Computed values

r²SCAN molecular dynamics predicts that the recoil ejection of H2O from the surface of low-cristobalite SiO₂(101) with 4.9 single silanol groups per nm², then 1.2 HCl per nm² added (kick along the outward normal to the group H2O as a whole, which has 1 O-Si bond to the surface and whose O lies 1.40 Å below the highest atom, 1.63 nm² cell at 0 K, one trajectory after a recoil of 7.274 eV) (remark: may be off, as the trajectory didn't conserve energy well) has a magnetic moment within the H2O's atomic spheres (at 6.38 fs) of 0.00 μB, a magnetic moment within the H2O's atomic spheres (at 13.99 fs) of 0.00 μB, a magnetic moment within the H2O's atomic spheres (at 24.44 fs) of 0.00 μB, a magnetic moment within the H2O's atomic spheres (at 39.95 fs) of 0.00 μB, a magnetic moment within the H2O's atomic spheres (at 56.24 fs) of 0.00 μB and a magnetic moment within the H2O's atomic spheres (at 76.67 fs) of 0.00 μB.